formula; symmetry; method; result
1T-PtSe2; -; rVV10; density of states within about 0.2 eV of the Fermi energy 0.235 states/eV per atom
Fe3CoPtNi; P3m1; PET-OMat-S (machine-learned potential); volume 12.2 Å3/atom